Calculated properties

RuW5Ta6 (space group Immm), neutral Ru_{W} defect (site 3 of 3), 24 atoms/cell / DFT-PBEsol (remark: doubtful: it relaxed to a cell whose proportions differ from the given one's by over 8%) / DOS near EF (about ±0.4 eV) 0.494 states/eV per atom
IrO2 (space group Pa-3), Br substituting for O, 12.5% Br / DFT-r2SCAN / DOS near EF (about ±0.4 eV) 0.631 states/eV per atom
ordered Ru2PdNiSi3.5Ge0.5 (space group Cm) / DFT-PBEsol / DOS near EF (about ±0.4 eV) 0.328 states/eV per atom / formation energy referenced to the Pm phases of Ru2PdNiGe4 and Ru2PdNiSi4 5.483 meV per atom
L12 Co3Ta, Al_{Co} defect, substitution level 1/24 / r²SCAN+rVV10 / DOS near EF (about ±0.4 eV) 0.744 states/eV per atom